[HSE06 ΔSCF on r2SCAN geometries] amorphous InGaZnO4 of low density (5.24 g/cm³), Ga atom (neighbours O at 1.84, 1.85, 1.90 and 1.91 Å; nearest metal Zn at 3.07 Å; 2.88 Å from the defect) at interstitial H (charge +1; as a hydroxyl; nearest metals In at 2.4 Å, In at 2.6 Å, Ga at 2.9 Å, Ga at 3.0 Å and Zn at 3.2 Å) (remark: not checked against measurements; a learned potential made the glass; without the cell's charged background, about 0.2 eV higher per unit of positive charge): gallium 2p core-level binding energy minus its mean value in the film without defects = 0.09 eV